Simulation summary

V₃W₃Mo₂ [Immm], (100) facet, 4.6 Å film
functional: hybrid DFT (HSE06)
work function φ: 4.18 eV

Sr₃Mg₂Zn₇ [C2/m], (100) facet, 14.0 Å film
functional: r2SCAN+SOC
work function φ: 3.02 eV

BAs, (110) film, about 12 Å thick, with Sb for the outermost As
functional: r2SCAN+D3(BJ)
remark: doubtful
work function φ: 4.49 eV

Co₈Sn [I4/mmm], (101) facet, 9.7 Å film
functional: DFT-PBEsol
work function φ: 4.42 eV

In₂Sn₅ [Immm], (100) facet, 5.0 Å film
functional: DFT (r2SCAN)
work function φ: 4.11 eV

WIr₃Co₂, (110) film, about 8 Å thick (on the ordered crystal's own axes), with Cu for the outermost Co
functional: DFT (r2SCAN)
remark: doubtful
work function φ: 4.83 eV

Sr₂Ag₃In₆ [P-62m], (10-10) facet, 21.9 Å film
functional: AM05
work function φ: 2.95 eV

Rh₅Ni₄ [I4/mmm], (001) facet, 7.3 Å film
functional: DFT (r2SCAN)
remark: doubtful
work function φ: 4.87 eV

CsRbO₂Cl [Cm], (010) facet, 4.9 Å film
functional: mBEEF
work function φ: 4.38 eV

Pt₄AuCu [P4/mmm], (110) facet, 9.8 Å film
functional: r2SCAN+SOC
work function φ: 5.50 eV

W₇Mo₅ [C2/m], (100) facet, 20.0 Å film
functional: DFT (r2SCAN)
work function φ: 4.66 eV

Ti₆PtGe₂ [P-62m], (10-10) facet, 6.2 Å film
functional: DFT (r2SCAN)
work function φ: 4.13 eV

HfZrRuRh [F-43m], (110) surface, 4.6 Å film
functional: r2SCAN+rVV10+SOC
work function φ: 4.08 eV

CaPdAgZn [R3m], (11-20) facet, 8.8 Å film
functional: DFT-PBEsol
work function φ: 3.87 eV

Ti₆Co₅Cu [Immm], (001) facet, 12.5 Å film
functional: DFT-PBEsol
work function φ: 4.11 eV

SrMgZnGa₂ [I-4m2], (100) facet, 6.5 Å film
functional: DFT-PBEsol
work function φ: 3.59 eV

TiMoReS₆, neutral Mo_S (next to 1 Re and 2 Ti) in a sheet, 27-atom cell
functional: optB88-vdW
remark: doubtful
work function φ: 4.98 eV

Sr₂PdIn₂, (001) film, about 11 Å thick (on the ordered crystal's own axes), with Al for the outermost In
functional: DFT-PBEsol
work function φ: 2.94 eV

MgZnBi, Pb_Bi in a sheet, 1 in 8
functional: DFT (r2SCAN)
remark: doubtful
work function φ: 3.92 eV

MnFe3CoNi [P4mm], (110) surface, 3.5 Å film
functional: hybrid DFT (HSE06)
work function φ: 4.43 eV

V₅Ni [Cmmm], (010) facet, 18.1 Å film
functional: hybrid DFT (HSE06)
work function φ: 4.69 eV

HfZr5In4 [P4/mmm], (110) surface, 4.4 Å film
functional: r2SCAN+SOC
work function φ: 3.94 eV

CaAgF4 [I41/a], (101) surface, 9.9 Å film
functional: hybrid DFT (HSE06)
work function φ: 6.99 eV

HfCoSi₂ [Cmcm], (001) facet, 7.8 Å film
functional: DFT (r2SCAN)
work function φ: 4.37 eV

MgLaSc₂Pd₄ [R-3m], (11-20) facet, 11.4 Å film
functional: r2SCAN+D3(BJ)-ATM
work function φ: 3.57 eV

Ta₂CN [P-6m2], (11-20) facet, 4.5 Å film
functional: BEEF-vdW
work function φ: 4.43 eV

ScBiSe [P4/nmm], (110) surface, 10.8 Å film
functional: TM
work function φ: 3.59 eV

Au₃Ag₈, (100) film, about 9 Å thick ({510} on the underlying cubic axes), with Cu for the outermost Ag
functional: DFT (LDA)
work function φ: 4.60 eV

Zr₂CuZn₆, (0001) film, about 11 Å thick (on the ordered crystal's own axes)
functional: WC
work function φ: 3.62 eV

La₄In₃ [R-3], (10-10) facet, 8.4 Å film
functional: r2SCAN+SOC
work function φ: 3.08 eV

Fe₅Ga [Cmmm], (100) facet, 5.9 Å film
functional: hybrid DFT (HSE06)
work function φ: 4.64 eV

Ni₃Au₂CuSn₆ [P-3m1], (10-10) facet, 3.5 Å film
functional: DFT (r2SCAN)
work function φ: 4.50 eV